Computed values

InGaZnO4 [P2/m], Zn on In's site, Ga and Zn ordered in rows, charge 0, spin 1/2, on the In site with 6 O at a mean 2.19 Å, about C2h symmetry by HSE06 hybrid DFT => sum of Ga atomic spin populations 0.00 electrons, sum of In atomic spin populations -0.01 electrons, sum of O atomic spin populations 0.90 electrons, sum of Zn atomic spin populations 0.12 electrons
gallium nitride, Ga-site Ni, q = 0, S = 3/2, approximately C_3v symmetry by r2SCAN on HSE06 geometries => sum of Ga atomic spin populations 0.06 electrons, sum of N atomic spin populations 1.10 electrons, sum of Ni atomic spin populations 1.84 electrons